First-principles data

- ZrNbN2 in P4/mmm, +1.12% shear strain between [110] and [001]: DFT-HSE06 density of states within about 0.2 eV of the Fermi energy 0.368 states/eV per atom, ⟨v_F⟩ 9.655 10⁵ m/s, energy relative to the unstrained structure 0.572 meV per atom, τ_shear 1.489 GPa
- tetragonal B1 Pt1 in P4/nmm, No. 129: AM05 density of states within about 0.2 eV of the Fermi energy 0.382 states/eV per atom
- cubic Pt1 Ru1 Sc1 Zr1 in F-43m, No. 216, (001)-plane biaxial strain: -1%: DFT-HSE06 density of states within about 0.2 eV of the Fermi energy 0.553 states/eV per atom, ⟨v_F⟩ 5.092 10⁵ m/s, energy relative to the unstrained structure -5.232 meV per atom, mean in-plane stress σ_∥ (positive = tensile) 3.539 GPa
- hexagonal Hf1 Ni1 P1 in P-6m2, No. 187, (0001)-plane biaxial strain: -2.4%: r2SCAN-L density of states within about 0.2 eV of the Fermi energy 0.515 states/eV per atom, ⟨v_F⟩ 4.436 10⁵ m/s, energy relative to the unstrained structure 22.30 meV per atom, mean in-plane stress σ_∥ (positive = tensile) -10.72 GPa
- tetragonal Sc4 Se3 Si1 in I4/mmm, No. 139, -1% uniaxial deformation along [100]: DFT-r2SCAN density of states within about 0.2 eV of the Fermi energy 0.402 states/eV per atom, energy relative to the unstrained structure 1.245 meV per atom, longitudinal stress in uniaxial tension (+) or compression (−) -2.067 GPa
- hexagonal Li3 Nb4 in P6/mmm, No. 191: DFT-r2SCAN (remark: doubtful) density of states within about 0.2 eV of the Fermi energy 1.001 states/eV per atom
- LaSc3S4 in Pm-3m, -0.75% biaxial strain in the (001) plane: MS2 density of states within about 0.2 eV of the Fermi energy 0.552 states/eV per atom
- LaPd2Cd in R-3m: DFT-HSE06 density of states within about 0.2 eV of the Fermi energy 0.455 states/eV per atom, ⟨v_F⟩ 5.364 10⁵ m/s, Voigt–Reuss–Hill shear modulus 26.87 GPa, Hill-averaged Young's modulus 71.90 GPa, stiffness matrix element C11 121.2 GPa, stiffness matrix element C12 66.46 GPa
- monoclinic Nb2 Se3 in P2_1/m, No. 11, at the lattice parameters of Sb2Se3: DFT (LDA) density of states within about 0.2 eV of the Fermi energy 0.749 states/eV per atom
- trigonal ordered PtSe1.5Te0.5 in P3m1, No. 156, +2% uniaxial deformation along [1-100]: rVV10 density of states within about 0.2 eV of the Fermi energy 0.328 states/eV per atom, energy relative to the unstrained structure 2.975 meV per atom, longitudinal stress in uniaxial tension (+) or compression (−) 2.110 GPa
- rhombohedral B1 N1 Zr3 in R32, No. 155, at the lattice parameters of Zr3CN: DFT-HSE06 density of states within about 0.2 eV of the Fermi energy 0.388 states/eV per atom
- orthorhombic Cr1 Hf2 N3 in Immm, No. 71: vdW-DF-C09 density of states within about 0.2 eV of the Fermi energy 0.297 states/eV per atom, spin polarization ratio near the Fermi energy -23.73 %, largest single-site spin moment (m_max) 2.325 Bohr magnetons